When triclinic PbBi4Mg2Ti3O15 (P1) is calculated with MPB, on r²SCAN with the gap of HSE06, the minimum waveguide pitch (two guides, λ = 450 nm) is 586 nm.

We ran r2SCAN on Pt5Al2O4 (R3m) and found that its E_f is -1.56 eV atom⁻¹.

We ran r2SCAN on a (211)-oriented cubic Zr3NiAl2N surface (Fd-3m) (spin polarization neglected) and found that its E_surf is 2.14 J/m².

When tetragonal Rb2TiTe5 (I4/mcm) is calculated with r²SCAN+rVV10, the cell volume per atom is 36.7 Å^3/atom.

When monoclinic Ba6Gd2Os3O18 (C2/m) is calculated with r2SCAN (remark: the magnetic order is undecided), the magnetic moment is 0.00 μ_B/atom.

When rhombohedral Pr2Zn4AsSe3S2 (R3m) is calculated with PBEsol, the B0 is 70 GPa.

We ran HSE06 with spin-orbit coupling where it matters, averaged at 300 K, over all directions on Ag3HgVO4 (P1) (carriers: holes) and found that its ⟨mh*⟩ (HSE06) is 0.75 m₀.

When orthorhombic ScOBr (Pnma) is calculated with r²SCAN+rVV10, the density is 3.88 g/cm3, the ΔE vs. competing phases is 28 meV atom⁻¹ and the cohesive energy is 5.90 eV atom⁻¹.

We ran r²SCAN+rVV10 on tetragonal LuTiN2 (P4/nmm) and found that its density is 9.22 g/cm3, its ΔE vs. competing phases is 119 meV atom⁻¹, its cohesive energy is 6.75 eV atom⁻¹ and its N(EF) is 0.27 per eV per atom.

We ran r2SCAN on a (110)-oriented cubic Sr4Re6O19 surface (I23) and found that its E_surf is 1.02 J/m².

We ran r2SCAN on cubic RePtBe4 (F-43m) and found that its E_f is -0.23 eV atom⁻¹.

When tetragonal Tl2SeS (P4/mbm) (temperature: 300) is calculated with r²SCAN+rVV10, the c-axis lattice thermal conductivity at room temperature from the Boltzmann transport equation with r2SCAN is 1.01 W m⁻¹ K⁻¹.

When CaAgI3 (R-3) is calculated with r2SCAN, the E_f is -1.20 eV atom⁻¹.

When rhombohedral LiGa6Si (R-3m) is calculated with r²SCAN+rVV10, the modulus of rigidity is 47 GPa and the elastic modulus is 114 GPa.

We ran r²SCAN+rVV10 on monoclinic Li3Ti4NiPt3In3Sn (Cm) and found that its density is 9.11 g/cm3, its ΔE vs. competing phases is 35 meV atom⁻¹ and its cohesive energy is 4.63 eV atom⁻¹.

We ran PBEsol on La6Ga24Sb29 (P-3m1) and found that its cell volume per atom is 29.4 Å^3/atom.

We ran PBEsol on cubic NiS (P213) and found that its B0 is 90 GPa. Experiment gives NiS (NiAs type, P63/mmc) a bulk modulus of 156 GPa (diamond-anvil powder XRD).

We ran r2SCAN on orthorhombic Pd4BH2 (Cmmm) and found that its magnetic moment is 0.00 μ_B/atom.

When monoclinic Lu2Mo4O15 (P21/c) is calculated with HSE06, the E_f is -2.42 eV atom⁻¹.

We ran r²SCAN+rVV10 on a (331)-oriented MgCu2-type BaPd2 surface and found that its E_surf is 1.15 J/m².

We ran r²SCAN+rVV10 with independent particles and HSE06's gap, at long wavelengths on Mg2TeSe (P3m1) and found that its long-wavelength birefringence in the independent-particle approximation is 0.029 and its n(0) (IPA) is 2.20.

When tetragonal HgZnSn2P4 (I-42m) (temperature: 300) is calculated with Boltzmann equation in PET-MAD, on a structure that the potential relaxed and DFT didn't, the mean lattice thermal conductivity κL at room temperature (BTE, machine learning potential) is 9.64 W m⁻¹ K⁻¹, the lattice thermal conductivity along the most conductive direction at room temperature from the Boltzmann transport equation with a machine-learned potential is 10.63 W m⁻¹ K⁻¹, the lattice thermal conductivity along the least conductive direction at room temperature (BTE, machine-learned potential) is 7.65 W m⁻¹ K⁻¹, the κL anisotropy (max/min) at room temperature from the phonon BTE with an ML potential is 1.39, the isotropic average of κl at room temperature in the absence of isotopic disorder (MLFF-based Boltzmann transport calculation) is 10.30 W m⁻¹ K⁻¹ and the mode-averaged relative phonon linewidth ⟨Γ/ω⟩ (MLFF + BTE, 300 K) is 0.63 %.

When ZnGa3 (Pm-3m) is calculated with PBEsol, the B0 is 65 GPa.

We ran Boltzmann equation in r²SCAN+U on orthorhombic Ba3CdCo2O6 (Pnma) (remark: without scattering by spins) and found that its ratio of maximum to minimum directional lattice thermal conductivity at room temperature from the Boltzmann transport equation with r2SCAN+U is 1.46, its smallest principal value of the lattice thermal conductivity tensor at room temperature from the Boltzmann transport equation with r²SCAN+U is 1.30 W m⁻¹ K⁻¹ and its average κ_lat (r2SCAN+U, 300 K) is 1.68 W m⁻¹ K⁻¹.

We ran r²SCAN with the coupling to phonons on hexagonal NaLiC12 (P6/mmm) (spin-orbit: if heavy) and found that its linear specific heat coefficient γel (r2SCAN, incl. any SOC correction) is 7.94 mJ/(mol K²).

We ran r2SCAN on trigonal Co2NiSi6 (P-3m1) and found that its width of the hyperbolic energy window is 0.00 eV, its chroma in the L*a*b* color space is 12, its CIE 1976 lightness (L*) is 63, its a* (+ red, − green) is 0.00, its b* is -12 and its smallest principal plasma frequency ħω_p is 5.26 eV.

We ran LDA on rhombohedral Hg6Cd (R-3) and found that its density is 14.04 g/cm3, its ΔE vs. competing phases is 5 meV atom⁻¹ and its N(EF) is 0.29 per eV per atom.

We ran r2SCAN on cubic FeAl3N4 (P-43m) (temperature: 300) and found that its 4ph scattering rate Γ_4ph normalised by the total rate for heat-carrying modes at room temperature (BTE with r2SCAN force constants) is 2.4 % and its phonon mean free path at which the normalized cumulative κL reaches 0.5 (BTE with r2SCAN, T = 300 K) is 262.2 nm.

When monoclinic Cs2LuGaO4 (Cc) is calculated with r2SCAN, the cell volume per atom is 21.3 Å^3/atom.

We ran G0W0@r²SCAN, before the exciton on triclinic (Se4)(SO3F)2 (P-1) and found that its calculated fundamental gap from G0W0 without electron–hole interaction is 2.81 eV.

When tetragonal MgCu5Cd4 (P4/mmm) is calculated with r2SCAN, the second-largest principal plasma energy ħω_p as a fraction of the largest is 1, the flat-surface solar absorptance is 20 %, the daylight transmittance at a film thickness of 10 nm is 41 %, the plasmonic FOM (−Re ε/Im ε) at 633 nm is 2.18, the reflectance at 633 nm is 77 % and the reflectance difference between polarizations at 633 nm is 0 points.

When rhombohedral WS2 is calculated with rev-vdW-DF2, the E_f is -0.89 eV atom⁻¹. When WS2 (C7, P63/mmc) is measured, the formation enthalpy is -259.4 kJ/mol (298.15 K).